{"compound": "O vacancy near the amorphous Al₂O₃/β-Ga₂O₃(2̄01) interface", "system": "at a depth of 1.4 Å in amorphous Al₂O₃ from interface 1, 3-fold coordinated by Al", "method": "HSE06", "remark": "one site in one model", "total spin moment in charge state +1 [μB]": 1, "shortest distance between Al atoms on opposite sides of the vacancy, charge state +1 [angstrom]": 3.17, "maximum Hirshfeld spin moment on a single atom (Al), charge state +1 [μB]": 0.36}
{"compound": "Si(100)-(2×1), with one Cl on each dimer atom", "system": "etch step FNO(g) → F (held as an anion, near the surface but with no covalent bond to it) + NO (near the surface, with no covalent bond to it), with none of the surface's bonds parted, where the NO is held as a cation (the first reaction of FNO near the Si-Si back bond of (*Si)2(*SiCl)SiCl), 1.18 nm² cell", "method": "rev-vdW-DF2//r2SCAN+rVV10", "remark": "not checked against measurements", "E_ads of the reactant (negative if bound) [eV]": -0.17, "product energy relative to the separated reactants [eV]": -0.23}
{"compound": "hydroxylated wurtzite ZnO(10-10), with 3.0 terminal OH, 3.0 bridging OH and 3.0 H2O per nm²", "system": "surface Zn atom (bonded to 4 O, and to O of the adsorbate; 1.4 Å below the adsorbate-free surface's top heavy atom) beside reacted HCOOH (split into CHO2 (on Zn) and H (on O)), coverage 0.75 per nm²", "method": "HSE06 ΔSCF on r2SCAN+rVV10 geometries", "remark": "its calibration, in a metal, may not carry over; other products may be lower", "Zn 2p3/2 core-level binding energy (CLBE, from the surface's pre-adsorption vacuum level, aligned to one measured peak) [eV]": 1026.34}
{"compound": "gas-phase dissociative ionization e⁻ + RhCp(NCMe) → RhCp⁺ + MeCN + 2 e⁻", "system": "NCMe: acetonitrile", "method": "PBE0-D3(BJ)//ωB97X-D3(BJ)", "remark": "not checked against measurements", "0 K thermochemical threshold energy [eV]": 8.13}
{"compound": "amorphous oxide with a metal composition of In:Ga:Zn = 5:1:6", "system": "Zn atom (bonded to 4 O; 3.66 Å from the defect) at an O vacancy with one H 2.5 Å away (charge -1; as H on metal; the missing O was bonded to 3 In; the metals nearest to the vacant site are In at 1.9 Å, In at 2.2 Å, In at 2.4 Å, In at 2.5 Å and Ga at 3.6 Å)", "method": "LAK on r2SCAN geometries", "remark": "such values missed their lab check; a learned potential made the glass; it may ionize in a larger cell; metals trap two of the electrons, and in HSE06 such forms are almost never as stable as charge +1; includes a lasting rearrangement of the glass", "⁶⁷Zn NQCC (C_Q) [MHz]": 14.8}
{"compound": "N vacancy with added H near the SiO₂/GaN(11̄00) interface", "system": "located in GaN, interface 1 at a distance of 0.5 Å", "method": "HSE06", "remark": "one site in one model; includes a wider rearrangement of the stack; its depth differs with its charge; this method missed its lab check", "Et − Ev (+2/+1), GaN [eV]": 2.40, "Et − Ev (+1/0), GaN [eV]": 2.49}
{"compound": "HfZrO4", "space_group": "Pc", "system": "Au on Hf's site, polar orthorhombic phase, Hf and Zr in alternate (001) planes, charge 0, spin 1/2, about C1 symmetry, nucleus: O with 2 Zr at 2.07 to 2.16 Å and 1 Hf at 2.12 Å, 4.45 Å from the atom with the most spin", "method": "PBEsol on HSE06 geometries", "isotropic part of the ¹⁷O hyperfine tensor [MHz]": -16.5, "electron–nuclear dipolar coupling constant T for ¹⁷O (A∥ = A_iso + 2T) [MHz]": -10.1, "quadrupolar coupling constant χ of oxygen-17 [MHz]": -1.64, "net spin within the atom's Voronoi cell [electrons]": 0.067}
{"compound": "reaction SiH₄* + F* → SiH₃* + HF* on Si-terminated tetragonal MoSi₂(112) precovered with 9.7 F per nm²", "system": "surface cell area 1.24 nm²", "method": "RPBE//rev-vdW-DF2", "remark": "the surface itself rearranges; the layer rearranges into a higher form than its reference, and a lower one may exist; may include a further rebuilding of the surface", "E_act vs. separately adsorbed reactants [eV]": 2.43, "transition-state energy relative to the separately adsorbed products [eV]": 1.74, "transition-state energy relative to that on the clean surface, both referenced to the gas phase [eV]": 1.48}
{"compound": "supported 3-atom W cluster on adsorbate-free C54-TiSi₂(001)", "system": "putative global minimum, unreacted with the surface", "method": "PBEsol", "remark": "the same calculation in r2SCAN+rVV10 missed its lab check; rests on an intact structure that is metastable against reacting with the surface; the thin slab distorts; the surface is metastable, as it has a lower form", "energy gain per atom on clustering of isolated adatoms (positive if clustering is favourable) [eV]": 1.07, "detachment energy of one atom to an isolated adatom [eV]": 1.83, "E_form per atom (vs. bulk metal) [eV]": 2.05, "Eb = (E_slab + n E_atom − E_cluster/slab)/n [eV]": 7.09}
{"compound": "the aqueous cleavage of the Si-C bond of SiF3-CH2NH2 (a cluster model of a low-k film, as made or after a plasma) by OH⁻", "system": "3 further explicit waters, etchant at 1 mol/L, an alternative to the lowest path found, associative path", "method": "DLPNO-CCSD(T)/CBS//B3LYP-D4 plus ωB97M-V/SMD solvation", "remark": "this method missed its lab check", "Gibbs free energy of activation ΔG‡ at 25 °C for the greatest climb from the reactants or any previously reached minimum [kJ/mol]": 129.8}
{"compound": "monoclinic ZrO₂", "space_group": "P2₁/c, #14", "system": "defect pair of Cl at the O position and Sc at the Zr position (Cl_O–Sc_Zr), lowest-energy configuration for each charge state", "method": "HSE06", "remark": "not checked against measurements", "formation energy relative to the unstrained crystal at -1.5% hydrostatic volume strain, defect charge 0 [meV]": 87, "formation energy relative to the unstrained crystal at +1.5% hydrostatic volume strain, defect charge 0 [meV]": -143, "formation enthalpy change of the defect in charge state 0 with +2% equibiaxial strain in the (001) plane [meV]": -368, "change in defect formation energy at -1% strain under uniaxial stress along [100], charge state 0 [meV]": 20, "change in defect formation energy at +1% strain under uniaxial stress along [100], charge state 0 [meV]": -30}
{"compound": "NiSi2", "space_group": "Fm-3m", "system": "Fe on Ni's site, rich limits set by the pure elements or spontaneous vacancies, ignoring other compounds", "method": "optB86b-vdW on r2SCAN geometries", "remark": "not checked against measurements", "Fe impurity formation energy in the Ni-rich limit, referenced to bulk Fe [eV]": -0.69, "Fe impurity formation energy in the Si-rich limit, referenced to bulk Fe [eV]": -1.67}
{"compound": "polar orthorhombic (Pca21) HfO2 with Nd on 6.25% of the cation sites and compensating vacancies on 1.56% of the O sites", "system": "(111) film at -2% biaxial strain, one quasi-random Hf30Nd2O63 cell, uniform polarization reversal through the tetragonal structure", "method": "r2SCAN+rVV10", "remark": "4f levels left out", "cell volume per cation at the saddle point [Å³]": 33.43, "theoretical band-gap energy (at the transition state) [eV]": 4.1}
{"compound": "regular Zn atom (as a self-trapping site) near the interface of amorphous HfO2 on amorphous InGaZn4O7", "system": "at a depth of 6.8 Å in amorphous InGaZn₄O₇ from interface 1, 4-fold coordinated by O", "method": "HSE06", "remark": "one site in one model; shallow levels aren't counted", "charge state stable throughout the band gap of amorphous InGaZn₄O₇ [e]": 0.00}
{"compound": "GaN", "system": "defect pair of Be at the Ga position and the Ga vacancy (Be_Ga–V_Ga), total magnetization (μB): 1 for q = +1, 0 for q = 0, metastable minimum for q = 0", "method": "r2SCAN", "remark": "the same atoms are lower as another defect; a lower electronic state was found; such energies were too low in their lab check", "vertical emission energy for radiative capture of an electron by the defect in charge state +1 [eV]": 0.62, "vertical electron photoionization energy of the defect in charge state 0 [eV]": 1.74, "Eem for hole capture at q = 0 (vertical, if radiative) [eV]": 0.62, "vertical valence-band-to-defect transition energy, initial charge +1 [eV]": 1.75}
{"compound": "amorphous In-Ga-O with In:Ga = 1:1", "system": "Ga atom (bonded to 4 O; to 5 O without the defect; 2.36 Å from the defect) at an O vacancy with one H 3.0 Å away (charge +1; as H on metal; the missing O was bonded to 2 In and 2 Ga; the metals nearest to the vacant site are In at 2.2 Å, Ga at 2.4 Å, Ga at 2.4 Å, In at 2.8 Å and Ga at 3.4 Å)", "method": "HSE06 on r2SCAN geometries", "remark": "such values missed their lab check; a learned potential made the glass", "quadrupole interaction constant C_Q of the ⁷¹Ga nucleus [MHz]": -18.5}
{"compound": "ZrSiO₄", "space_group": "I4₁/amd, #141", "system": "interstitial Ta atom (Taᵢ)", "method": "DD-RSH-CAM", "remark": "a lower state may be missing; spin-orbit coupling matters here, and is left out; less sure for a partly filled d or f shell; the carriers may be the host's own; a charge may not be stable; this method missed its lab check", "charge-state transition level (-3/-2) referenced to the VBM [eV]": 7.20, "charge-state transition level (-3/-2) under the CBM [eV]": 0.80}
{"compound": "fluorine incorporated in place of oxygen in an amorphous In-Zn-O network (In-to-Zn ratio of 1 to 1)", "system": "oxygen position formerly bound to zinc (1.95 Å) and indium (2.05, 2.11 Å), electron chemical potential at the CBM, atomic references ½F₂ and ½O₂", "method": "HISS", "remark": "a learned potential made the glass; not checked against measurements; one site in one model; includes a lasting rearrangement of the glass", "formation energy of the defect in the +1 charge state [eV]": -1.22}
{"compound": "CH3CO adsorbed on Ni-terminated δ-Ni2Si(100) (axes b < a < c) precovered with 15.3 Si per nm²", "system": "1.05 nm² cell", "method": "RPBE//rev-vdW-DF2", "remark": "the same calculation in rev-vdW-DF2 missed its lab check on clean surfaces; the surface itself rearranges", "E_form (ref. CH₄(g), H₂O(g), H₂(g)) [eV]": 2.42, "adsorption energy penalty vs. the clean surface (positive = weaker binding) [eV]": -0.04}
{"compound": "gas-phase dissociative ionization e⁻ + ZrF2(NMe2)2 → ZrF2(NMe2) + NMe2⁺ (rearranged) + 2 e⁻", "method": "PBE0-D3(BJ)//ωB97X-D3(BJ)", "remark": "not checked against measurements", "0 K thermochemical threshold energy [eV]": 9.51}
{"compound": "amorphous Hf2Si2O5N2", "system": "reaction Hf-O + NH3 → Hf-NH2 + H-O of one molecule with one Hf-O bond, at one 2.33 Å bond picked as typical, with the attacked Hf bonded to 5 O and 2 N, and the leaving O to 1 Si and 2 Hf at angles of 87° and 108° to the bond", "method": "r2SCAN+rVV10", "remark": "a learned potential made the glass; other bonds change too", "ZPVE contribution to the reactant-complex energy (w.r.t. the infinitely separated molecule and glass) [eV]": 0.19}
{"compound": "α-Al₂O₃", "space_group": "R3̄c, #167", "system": "interstitial W atom (Wᵢ), charge +2, spin 1, about S6 symmetry, nucleus: W with 6 O at 2.08 Å and 2 Al at 2.31 Å, part of the defect and with the most spin", "method": "PBEsol on HSE06 geometries", "remark": "transition-metal guests' couplings missed their lab check; much of the isotropic part may be the PAW potential's error; the PAW potential made test molecules' isotropic parts too large; the orbital term is left out, and may be large; the isotropic part lacks core polarization", "isotropic component of the ¹⁸³W hyperfine interaction [MHz]": -137}
{"compound": "ScCp2Cl adsorbed on Al/Sc-terminated Al3Sc(111) precovered with 3.4 CH3CH(CH2)CH3 per nm²", "system": "surface cell area 2.03 nm²", "method": "rev-vdW-DF2", "net adsorbate charge (Bader partitioning of the electron density) [e]": -0.05, "ΔWF on adsorption [eV]": -0.29, "top harmonic vibrational frequency of the adsorbed species [cm^-1]": 3154}
{"compound": "GaP", "system": "defect pair of Mg at the Ga position and an interstitial H atom (Mg_Ga–Hᵢ), charge -1, spin 1/2, about Cs symmetry, nucleus: P with 1 H at 1.55 Å, 3 Ga at 2.34 to 2.49 Å and 1 Mg at 2.49 Å, 2.49 Å from the atom with the most spin", "method": "PBEsol on HSE06 geometries", "remark": "this charge is never the stable one", "net spin within the atom's Voronoi cell [electrons]": 0.134}
{"compound": "Ga-O bond breaking by aqueous H₂O₂ in the Ga(OH)₂(H₂O)-OSi(OH)₃ cluster model of Ga silicate without splitting the etchant's O-O bond", "system": "plus 3 explicit H2O, etchant conc. 1 M, route beginning with attachment of the incoming group to the metal", "method": "r2SCAN-D4/SMD//B3LYP-D4", "remark": "this method missed its lab check; includes the metal's uptake of water; the metal may hold too few waters; forms with a further bridge, which can be much lower, were left out", "relative Gibbs energy of the pre-reactive complex (25 °C, separated reactants as zero) [kJ/mol]": -22.7, "relative Gibbs energy of TS1 (Ga-O formation, 25 °C, separated reactants taken as zero) [kJ/mol]": 0.2, "free energy of intermediate 1 (bond not yet cleaved, new ligand other than water bound to the metal) at 25 °C with respect to the separated reactants [kJ/mol]": -5.8, "Gibbs energy ΔG at 25 °C of transition state 2 (2 hydrogen transfers) referenced to infinitely separated reactants [kJ/mol]": -3.8, "free energy of intermediate 2, with the bond unbroken and a new non-aqua ligand on the metal centre, relative to the isolated reactants at 25 °C [kJ/mol]": -14.8, "Gibbs free energy of TS3 (2 H transfers) relative to the separated reactants at 25 °C [kJ/mol]": 6.8}
{"compound": "gas-phase oxidative addition Rh(MeCp) + CH4 → RhH(MeCp)(CH3)", "method": "ωB97X-D3(BJ)", "singlet TS entropy with respect to the isolated reactants (step 2 of 2, 298 K, 1 bar) [J/(mol K)]": -146.4, "ZPE correction to the TS enthalpy relative to the isolated reactants (singlet surface, step 2 of 2) [kJ/mol]": -2.4}
{"compound": "α-quartz SiO₂", "space_group": "P3₂21, #154", "system": "defect pair of P at the Si position and Zr at the Si position (P_Si–Zr_Si), charge 0, spin 1/2, about C1 symmetry, nucleus: O with 1 Si at 1.63 Å and 1 P at 1.64 Å, 1.64 Å from the atom with the most spin", "method": "r2SCAN on HSE06 geometries", "remark": "this charge is never the stable one", "quadrupolar coupling constant χ of oxygen-17 [MHz]": -6.18, "net spin within the atom's Voronoi cell [electrons]": 0.141}
{"compound": "amorphous Ga-Zn-O with Ga:Zn = 1:1", "system": "O atom (of a hydroxyl; neighbours Ga at 1.86 Å (which has 4 O), Zn at 2.02 Å (4 O); H at 0.986 Å; 0.99 Å from the defect) at interstitial H (charge +1; as a hydroxyl; nearest metals Ga at 2.3 Å, Ga at 2.3 Å, Zn at 2.4 Å, Ga at 2.7 Å and Zn at 3.0 Å)", "method": "LAK with a full core hole on r2SCAN geometries", "remark": "such values missed their lab check; a learned potential made the glass; includes a lasting rearrangement of the glass", "O K-edge XANES onset shift (same atom, with defect minus without) [eV]": 1.24, "ΔE_centroid (O K-edge XAS, relative to the same atom without the defect) [eV]": 0.86}
{"compound": "gaseous Ti(NHMe)(NMe2)3⁺", "system": "doublet, cation of: tris(dimethylamido)(methylamido)titanium", "method": "ωB97X-D3(BJ)", "net Hirshfeld charge on the Ti atom [e]": 0.53, "Hirshfeld charge of the NHMe ligand [e]": -0.02, "min. Hirshfeld charge, single NMe2 ligand [e]": 0.04, "maximum dimethylamido ligand charge (Hirshfeld) [e]": 0.39, "integrated spin density on the Ti atom (Hirshfeld partitioning)": -0.03, "NHMe Hirshfeld spin population": 0.02}
{"compound": "a-InGaZnO₄ (cooling rate 3 K/ps)", "system": "O atom (bonded to 2 In and 1 Ga at 1.81 to 2.20 Å), defect-free, melt-quenched sample 6", "method": "r2SCAN with semicore states", "remark": "such values missed their lab check; a learned potential made the glass", "¹⁷O quadrupole coupling C_Q (eQV_zz/h) [MHz]": 5.47}
{"compound": "CCCC(C)O* → CCCCC* + O* on Al/Cu-terminated θ-CuAl₂(101)", "method": "harmonic transition-state theory on optB88-vdW//rev-vdW-DF2", "remark": "the same calculation in rev-vdW-DF2 missed its lab check on barriers; the surface itself rearranges", "log10(kf/s⁻¹) at 200 °C": 5.5, "log10(kf/s⁻¹) at 300 °C": 6.9, "log10(kf/s⁻¹) at 400 °C": 7.9, "lg(k_rev/s⁻¹) at 300 °C, site-normalised, unit coverages": -3.9}
{"compound": "Mg/Zr co-doped zinc-blende Al₀.₇₅Sc₀.₂₅N (2.08% Mg and 2.08% Zr, as fractions of cation sites)", "system": "relaxed lattice parameters and positions (zero stress), one Al₃₄Sc₁₂ZrMgN₄₈ SQS, no configurational averaging", "method": "LDA", "remark": "not checked against measurements", "energy relative to the wurtzite phase [meV per formula unit]": 107.4}